Simulation summary

r2SCAN predicts that La4BiO4Br [C2/c] has a mean atomic volume of 22.4 A^3/atom.
optB86b-vdW gives RhO(OH) [Pmn2_1] (no spin) a density of 6.83 g/cm^3.